Calculations on SnPb$_2$GeP$_4$ (I$\bar{4}$, No. 82) with DFT-PBEsol yield a formation energy of 0.14 eV per atom.

With DFT-HSE06, we obtain for Sn$_2$CGe (P6$_3$mc, No. 186) a formation energy of 0.71 eV per atom.